Crystal	Symmetry	Case	Theory	Remark	Smallest-magnitude principal value of the ⁶⁹Ga hyperfine tensor [MHz]	⁶⁹Ga principal hyperfine coupling constant (second largest in magnitude) [MHz]	Principal value of A(⁶⁹Ga) with the greatest magnitude [MHz]
wurtzite GaN	P63mc	Cu on Ga's site, charge 0, spin 1, about Cs symmetry, nucleus: Ga with 4 N at 1.94 to 1.96 Å, 3.19 Å from the atom with the most spin, mean of 2 alike	HSE	the isotropic part lacks core polarization	-21.1	-23.2	-24.2